DFT results

* Pca2_1 Hf0.5Zr0.5O2 (010) slab in vacuum (6 cation layers), polar axis c, Hf and Zr in alternate planes, 2×1 cell, bare, doped with 1 Si for Hf per 53 Å² cell, dopants in the outermost cation layer: r2SCAN on r2SCAN+rVV10 geometries (remark: the same calculation in r2SCAN+rVV10 missed its lab check) segregation energy relative to the film center (negative = favorable) -1.089 eV per Si